| formula | space group | case | theory | remark | result |
|---|---|---|---|---|---|
| Si-C scission of Si(OH)$_3$-C$_2$H$_5$ by HF$_2$⁻ in water, modelling a low-k film before or after plasma exposure | - | 3 extra explicit H2O, [etchant] = 1 M, associative pathway | DLPNO-CCSD(T)/CBS//B3LYP-D4 plus ωB97M-V/SMD solvation | this method missed its lab check; the change with temperature is unreliable | decadic logarithm of the Eyring–Polanyi rate per bond in s⁻¹ at 80 °C with etchant at 1 mol dm⁻³ -12.7 |
| gaseous NiH(dmamp) | - | name: (1-dimethylamino-2-methyl-2-propoxo)hydridonickel | r2SCAN-D4//ωB97X-D3(BJ) | not checked against measurements | vertical IP 7.76 eV; IP_ad 7.49 eV; vertical electron affinity 0.50 eV; EA_adiab 0.77 eV; anion VDE 1.03 eV |
| N vacancy plus H close to the interface between Al$_2$O$_3$ and the (0001) face of GaN | - | Ga-face GaN(0001)/Al$_2$O$_3$, interface no. 1, 4.1 Å on the GaN side | HISS | one site in one model; the passivant doesn't stay bonded at the defect; not checked against measurements | E$_{bind}$ of H (isolated-atom reference, positive = stable against loss of the atom), same charge +2 with and without the atom 3.43 eV; energy cost of removing the bound H as a free atom with E$_F$ at mid-gap of GaN 2.28 eV |
| Ir(CH$_2$CHCHCH)_ads → Ir_ads + CH$_2$CHCHCH_ads on iridium (100) | - | - | rev-vdW-DF2 | this method puts whole depositions too far uphill | reaction energy relative to isolated adsorbed species, without coadsorbate interactions -0.21 eV |
| initially clean α-Al$_2$O$_3$(1-102) after 1:2 replacement of oxygen by bromine (0.8 O nm⁻² replaced) | - | reaction O(surface) + 2 HBr(g) → 2 Br(surface) + H2O(g), 1.22 nm^2 surface supercell | rev-vdW-DF2//r2SCAN+rVV10 | not checked against measurements | mean energy of reaction for building up this coverage from zero -1.00 eV |
| C$_2$H$_6$(ads) on the mixed Sc–Si termination of ScSi(010) (unit cell edges c < a < b) | - | - | detailed balance with unit sticking on r2SCAN+rVV10//rev-vdW-DF2 | the same calculation in rev-vdW-DF2 missed its lab check on binding energies | log10(k$_d$/s⁻¹) for desorption at 200 °C 10.7; log10(k$_d$/s⁻¹) for desorption at 300 °C 11.3; log10(k$_d$/s⁻¹) for desorption at 400 °C 11.6 |
| BP (F-43m) with S on 6.25% of the P sites (2.7×10²¹ cm⁻³) | - | periodic array of neutral dopants, at the undoped r2SCAN lattice, no spin-orbit coupling | HSE06 on r2SCAN geometries | not checked against measurements | change in VBM energy due to doping, with the host atom cores as reference -0.155 eV; retained spectral weight at the valence band maximum (VBM) 98 %; sulfur character of the valence band edge 2.3 %; shift of the conduction band minimum on doping, referenced to the host atomic cores -0.188 eV; spectral weight P$_{Km}$(k) of the conduction band edge state 97 %; atom-projected weight of S at the conduction band edge E$_C$ 6.2 % |
| inward migration of atomic nitrogen at the (100) surface of molybdenum | - | most weakly bound atom of a 10.1 atoms/nm² N adlayer (8 per cell), the rest remaining adsorbed, from its most stable subsurface site within 2.15 Å of the surface to its most stable site at a depth of 2.15–4.3 Å | rev-vdW-DF2 + harmonic transition-state theory | not checked against measurements | log₁₀[k(200 °C)/s⁻¹] -6.9; log₁₀[k(300 °C)/s⁻¹] -3.5; log₁₀[k(400 °C)/s⁻¹] -1.1 |
| fully Si–OH terminated 4H-SiC(0001) surface | - | reaction O-H* + Ti(NMe2)4 → O-Ti(NMe2)3* + HNMe2 (first ligand exchange), periodic surface cell, 0.98 nm² | rev-vdW-DF2//r2SCAN+rVV10 | r2SCAN+rVV10 missed its lab check on barriers; includes a rearrangement after desorption; on the hexagonally stacked one of this polytype's two terraces | overall reaction barrier, maximum energy rise from any state to a subsequent state, including product desorption 0.17 eV |
| wurtzite aluminum nitride | P6$_3$mc | O-Sc pair (ON–ScAl), charge 0, spin 1/2, about C1 symmetry, nucleus: N with 4 Al at 1.87 to 1.90 Å, 3.57 Å from the atom with the most spin | HSE06 hybrid DFT | - | ¹⁴N HFC principal value A$_{ii}$ (lowest in magnitude) 30.2 MHz; ¹⁴N HFC principal value A$_{ii}$ (second largest in magnitude) 30.3 MHz; largest-magnitude principal value of the ¹⁴N hyperfine tensor 37.0 MHz; core spin-polarisation contribution to the ¹⁴N Fermi contact term -1.57 MHz |
| a-In$_2$O$_3$ | - | O atom (bonded to 4 In at 2.14 to 2.20 Å), quenched, defect-free, sample ID 6 | LAK on r2SCAN geometries | such values missed their lab check; a learned potential made the glass | oxygen-17 quadrupolar coupling C_Q 1.27 MHz |
| MgF$_2$(110) surface | - | reaction Mg* + F* + Zn(C2H5)2(g) → Mg(C2H5)* + ZnF(C2H5)(g) at a top Mg atom (originally bonded to 5 F), 1.58 nm^2 surface supercell | r2SCAN+rVV10 | not checked against measurements | ΔE$_{uptake}$ of the ligand 2.31 eV |
| a Ga vacancy near the interface of pseudomorphic Al0.5Ga0.5N on GaN(0001) | - | 3.6 Å into the GaN from interface 1, the Ga face, (0001), of GaN against Al0.5Ga0.5N, at a site bonded to 4 N | HSE06 hybrid DFT | one site in one model | total spin magnetisation in charge state 0 3 Bohr magnetons; shortest N–N internuclear distance across the vacancy with defect charge q = 0 3.44 Å; largest local magnetic moment by Hirshfeld analysis, on N, charge state 0 0.72 Bohr magnetons |
| MgZn7Se8 | F-43m | Pt on Mg's site, an ordered alloy | r2SCAN with HSE06 band edges | a charge may not be stable | q$_{max}$ (stable charge states) 2 e; lowest charge state that is stable -2 e |
| reaction Co(Me-amd)2* → Co(Me-amd)* + Me-amd* on Si-terminated CoSi2(111) precovered with 2.0 Me-amd per nm² | - | 1.49 nm² cell, Me-amd: N,N'-dimethylacetamidinate | harmonic transition-state theory on r2SCAN+rVV10//rev-vdW-DF2 | the same calculation in rev-vdW-DF2 missed its lab check on clean surfaces' barriers; the layer rearranges into a higher form than its reference, and a lower one may exist; no saddle was found on the path; may be too fast, as any rise to the separated fragments isn't counted; may be bound too weakly, as this method favours another spin | log10 k$_{fwd}$ (s⁻¹) at 200 °C 12.8; log10 k$_{fwd}$ (s⁻¹) at 300 °C 12.9; log10 k$_{fwd}$ (s⁻¹) at 400 °C 12.9; log10(reaction probability per collision from the gas) at 300 °C, site blocking by the layer ignored 0.0 |
| a bilayer of α-In2Se3-type In2S3 (fourfold side up) on α-In2Se3-type In2S3 (fourfold side down) midway between AbBcA BaCcB and AbBcA CbAaC stacking | - | at -2% biaxial strain, sites lettered from the bottom, anions in capitals | optB86b-vdW | not checked against measurements; a layer's own planes slip at some shifts, so it may keep its form only by symmetry | E − E(AbBcA BaCcB) 19.29 meV per unit cell; vertical distance between the nearest atomic planes of adjacent layers 3.080 Å |